DFT results

Calculations on Ni$_{2}$PdF$_{6}$ (P$\bar{3}$1m) with r²SCAN+U yield a rms displacement along one axis at 0 K (Ni) of 0.041 Å, a rms displacement along one axis at 0 K (Pd) of 0.035 Å and a rms displacement along one axis at 0 K (F) of 0.060 Å. Calculations on MgSe$_{2}$O$_{5}$ (Pbcn) with r²SCAN yield a rms displacement along one axis at 0 K (Mg) of 0.053 Å, a rms displacement along one axis at 0 K (Se) of 0.039 Å and a rms displacement along one axis at 0 K (O) of 0.062 Å.